- six-coordinate site of α-AlF₃(011̄2), ligand transfer F* + BCl3 → Cl* + BFCl2, which hands Cl to a top Al atom (originally bonded to 6 F), 1.92 nm^2 surface supercell: ωB97M-V//r²SCAN+rVV10 (remark: not checked against measurements) relative energy of the most stable bound configuration found, referenced to the separated reactants -1.51 eV, ΔE (most strongly bound state found → separated products) 1.21 eV